Calculated properties

compound & system & theory & remark & quadrupole coupling C_Q of ¹⁷O [MHz] \\
\hline
amorphous InGaZnO4 & O atom (bonded to 3 In; 3.15 Å from the defect) at interstitial H (charge -1; as H on metal; nearest metals Zn at 1.7 Å, Zn at 1.7 Å, Ga at 2.2 Å, In at 2.8 Å and In at 3.0 Å) & HSE06 on r²SCAN geometries & such values missed their lab check; a learned potential made the glass; usually not the lowest form at this charge & 3.05 \\